| crystal | symmetry | functional | electron band mass [mₑ] |
|---|---|---|---|
| Sr3Hf2SnO9 | P4/mmm | LAK | 0.45 |